Calculations on monoclinic Pt3PdCoNiSi3Ge3 [Pm] (m/n superlattice, m = 1, n = 1) with r2SCAN yield a mean nearest-neighbour (NN) distance of silicon for a coordination number of 6 of 2.504 Å and a mean nearest-neighbour (NN) distance of germanium for a coordination number of 6 of 2.530 Å.